- rutile TiO<sub>2</sub>–SiO<sub>2</sub> with (101) superlattice ordering, fully relaxed P21/c cell, repeat of 3 + 1 cation layers: r2SCAN+rVV10 (remark: not checked against measurements) average Ti bond length 1.941 Å, shortest Ti–ligand distance 1.858 Å, effective coordination number of Ti 5.9, maximum displacement d<sub>max</sub> of Ti from its ideal site 0.17 Å, average Si bond length 1.805 Å, shortest Si–ligand distance 1.733 Å
- perovskite SrTiO<sub>3</sub>:Ba,Hf (6 Ba_Sr + 6 Hf_Ti per 8 f.u.), single stress-free SQS cell, Cm: r2SCAN+rVV10 (remark: not checked against measurements) average Ti bond length 1.954 Å, shortest Ti–ligand distance 1.822 Å, effective coordination number of Ti 5.1, maximum displacement d<sub>max</sub> of Ti from its ideal site 0.17 Å, maximum displacement d<sub>max</sub> of O from its ideal site 0.30 Å